Calculated properties

formula, space group, method, elastic shear modulus [GPa], Young's modulus E [GPa], Poisson ratio, mass density [g/cc], bulk modulus B [GPa], universal elastic anisotropy index
Zr2TiGa, P4/mmm, r2SCAN, 47.0, 122, 0.30, 6.37, 101, 0.83
BaAl(PO4)2, P-3m1, r2SCAN, 45.5, 116, 0.27, 3.62, 72.9, 0.86